crystal	case	functional	remark	depth of the projectile (at 26.2 fs) [Å]	depth of the projectile (at 29.8 fs) [Å]	depth of the projectile (at 73.1 fs) [Å]	depth of the projectile (at 162.6 fs) [Å]	depth of the projectile (at 278.9 fs) [Å]	depth of the projectile (at 393.7 fs) [Å]
amorphous SiO2 with 2.1 OSiMe3 and 2.1 OH per nm²	one impact of a neutral 50 eV Ar atom, incident along the normal, on a line that passes 1.65 Å from H 1.5 Å above the top and 0.92 Å from O 1.2 Å below the top, slab at 0 K, depths below the host's highest atom, negative above it	r2SCAN molecular dynamics	the slab is thin for this impact; one trajectory, not a mean; a learned potential made the glass	-0.10	0.37	3.74	6.74	10.26	14.00